Task: estimate the r2SCAN+U+rVV10 result for Cs2PbMnCl6 (space group Fm-3m).
Answer: average Bader volume per Cs atom 39.0 Å3, average Bader volume per Pb atom 22.7 Å3, average Bader volume per Mn atom 11.0 Å3 and average Bader volume per Cl atom 32.2 Å3